| Crystal | System | Method | Hirshfeld charge of the phosphorus atom [e] | Lowest Hirshfeld charge on a single dimethylamido ligand [e] | Highest sum of Hirshfeld atomic charges within one dimethylamido ligand [e] |
|---|---|---|---|---|---|
| gaseous P(NMe2)3 | name: tris(dimethylamino)phosphine | ωB97X-D3(BJ) | 0.21 | -0.08 | -0.07 |